TiGaSbO6 in Fdd2 by r2SCAN+rVV10 -> theoretical band gap 3.24 eV
BeZnSe2 in I-42d by DFT-HSE06 -> B (HSE06) 71 GPa, shear modulus calculated with the HSE06 hybrid functional 41 GPa, Young's modulus E from the HSE06 hybrid functional 103 GPa